Simulation summary

Crystal & Case & Functional & Remark & Transition level above valence band of monoclinic HfO2 (+2/+1) [eV] & Transition level above valence band of monoclinic HfO2 (+1/0) [eV] \\
\hline
near-interfacial V_O defect containing 2 added H atoms, m-HfO$_{2}$(001) on a-SiO$_{2}$ & in the amorphous SiO$_{2}$, 6.2 Å away from interface 1 & HSE06 hybrid DFT & one site in one model; a metastable level; its depth differs with its charge; this method missed its lab check & 3.92 & 0.50 \\